Computed values

PBE+D3 run on C15 HfZn2 (space group Fd-3m) finished: local spin moment on Hf = 0.42 μ_B
MS2 run on MgZn2-type Mn₂Hf finished: local spin moment on Hf = 0.07 μ_B, local spin moment on Mn = 1.98 μ_B